{"formula": "HfSnS₂Se₂", "sg": "P-3m1", "case": "Bi_Sn, 1 in 4", "xc": "r2SCAN+D3(BJ)", "remark": "doubtful", "net spin moment of the cell [μB]": 0.258, "largest spin moment on one atom [μB]": 0.025}
{"formula": "Ba2TlPCl2", "sg": "P-6m2", "case": "neutral Tl-on-Ba antisite, 24-atom cell", "xc": "mBJ", "net spin moment of the cell [μB]": 1, "largest spin moment on one atom [μB]": 0.105}
{"formula": "bismuth germanate", "sg": "I-43d", "case": "Cr_Bi, 1 in 8", "xc": "N12", "net spin moment of the cell [μB]": 3, "largest spin moment on one atom [μB]": 2.734}
{"formula": "Mg₂TeCl₂", "sg": "R-3m", "case": "Bi_Te, 1 in 7", "xc": "DFT (LDA)", "remark": "doubtful: the moment doesn't fit the electron count, so bands are partly filled on this k-mesh", "net spin moment of the cell [μB]": 0.556, "largest spin moment on one atom [μB]": 0.148}
{"formula": "Sr₅Ca₃Si₄", "sg": "Pm", "case": "neutral V_Sr (site 1 of 5), 24-atom cell", "xc": "TASK", "net spin moment of the cell [μB]": 2}
{"formula": "BiSb₂GaSe₆", "case": "Cd_Ga in a sheet, 1 in 4", "xc": "HISS", "remark": "doubtful", "net spin moment of the cell [μB]": 1}
{"formula": "KYIn₂Cl₆", "sg": "R3", "case": "neutral V_Cl (site 2 of 2), 30-atom cell", "xc": "DFT-PBEsol", "net spin moment of the cell [μB]": 1, "largest spin moment on one atom [μB]": 0.157}
{"formula": "modified spinel zinc silicate", "case": "As_O (site 1 of 4), 1 in 16", "xc": "r2SCAN+rVV10", "net spin moment of the cell [μB]": 1, "largest spin moment on one atom [μB]": 0.294}
{"formula": "NaScIn₂Cl₆", "sg": "R3", "case": "neutral Sc_In (site 1 of 2), 30-atom cell", "xc": "DFT-PBEsol", "remark": "doubtful: the cells may be in different spin or electronic states, so their differences needn't come from the stated change", "net spin moment of the cell [μB]": 0.158, "largest spin moment on one atom [μB]": 0.263}
{"formula": "ilmenite-type magnesium metagermanate", "sg": "R-3", "case": "Co_Mg, 1 in 8", "xc": "DFT-r2SCAN", "net spin moment of the cell [μB]": 3, "largest spin moment on one atom [μB]": 2.608}
{"formula": "Sn₅Ge₇Si₄", "sg": "P3m1", "case": "Al_Sn (next to 3 Si and 1 Sn), 1 in 15", "xc": "DFT-r2SCAN", "remark": "doubtful", "net spin moment of the cell [μB]": 0.333, "largest spin moment on one atom [μB]": 0.029}
{"formula": "silver tricyanomethanide", "sg": "Ima2", "case": "Pb_Ag, 1 in 4", "xc": "MVS", "net spin moment of the cell [μB]": 0.999, "largest spin moment on one atom [μB]": 0.313}
{"formula": "Sr₂CuF₆", "sg": "Cmce", "case": "Al_Cu, 1 in 4", "xc": "DFT-PBEsol", "remark": "doubtful", "net spin moment of the cell [μB]": 2, "largest spin moment on one atom [μB]": 0.642}
{"formula": "CaCrP₂O₇", "sg": "P-1", "case": "neutral V_O (site 1 of 7), 44-atom cell", "xc": "DFT-PBEsol", "remark": "not the ground state", "net spin moment of the cell [μB]": 16, "largest spin moment on one atom [μB]": 3.196}
{"formula": "Rb2ReFCl5", "sg": "I4mm", "case": "neutral F vacancy, 36-atom cell", "xc": "DFT-PBEsol", "net spin moment of the cell [μB]": 12.97}
{"formula": "LaAlGeO₅", "sg": "C2/c", "case": "N_O (3-fold site), 1 in 20", "xc": "r2SCAN-L", "net spin moment of the cell [μB]": 1, "largest spin moment on one atom [μB]": 0.573}
{"formula": "LiBa2ReN4", "sg": "P21/m", "case": "W substituting for Re, 25% W", "xc": "mBJ", "net spin moment of the cell [μB]": 1, "largest spin moment on one atom [μB]": 0.512}
{"formula": "Pb₃Zn₂S₅", "sg": "Cm", "case": "Sb_S (site 3 of 5), 1 in 15", "xc": "DFT-HSE06", "remark": "doubtful", "net spin moment of the cell [μB]": 1}
{"formula": "AlPSSe₃", "sg": "P1", "case": "I_S, 1 in 8", "xc": "DFT-r2SCAN", "net spin moment of the cell [μB]": 1, "largest spin moment on one atom [μB]": 0.245}
{"formula": "Sn₄S₃Se₅", "sg": "P3m1", "case": "P_Se (site 2 of 5), 1 in 15", "xc": "DSH", "net spin moment of the cell [μB]": 1, "largest spin moment on one atom [μB]": 0.296}
{"formula": "GaAl₅P₃Sb₃", "sg": "Pmm2", "case": "neutral Ga_P (site 2 of 2), 24-atom cell", "xc": "DFT-r2SCAN", "remark": "doubtful: the moment doesn't fit the electron count, so bands are partly filled on this k-mesh", "net spin moment of the cell [μB]": 0.536, "largest spin moment on one atom [μB]": 0.080}
{"formula": "hafnium titanate", "sg": "Pnc2", "case": "neutral V_Hf, 24-atom cell", "xc": "vdW-DF", "net spin moment of the cell [μB]": 4, "largest spin moment on one atom [μB]": 0.664}
{"formula": "YSc₅InN₇", "sg": "R3m", "case": "Mn_Sc (site 2 of 5), 1 in 15", "xc": "DFT-r2SCAN", "net spin moment of the cell [μB]": 4, "largest spin moment on one atom [μB]": 3.589}
{"formula": "CsKMgPb", "sg": "P2₁/m", "case": "Li_Mg, 1 in 8", "xc": "DFT-r2SCAN", "net spin moment of the cell [μB]": 1}